Simulation summary

LiScGeSe3 in P21/m; r2SCAN+rVV10; hole eff. mass (b direction) 0.75 m_e; hole effective mass along c 1.1 m_e; effective mass of holes normal to the (100) plane 5.0 m_e
KScCl2F2 in #123; DFT (r2SCAN); m* of holes parallel to the (001) plane 1.8 m_e; hole effective mass along c 2.7 m_e
KCaPSe4 in #11; r2SCAN+rVV10; hole eff. mass (b direction) 0.49 m_e; hole effective mass at 2° from the c axis 2.5 m_e; mh* (2° from a*) 6.9 m_e
lithium actinium uranium oxide (LiAcUO5) in #15; DFT (r2SCAN); mh* (3° from a*) 0.95 m_e; hole eff. mass (b direction) 1.3 m_e; hole effective mass at 3° from the c axis 5.9 m_e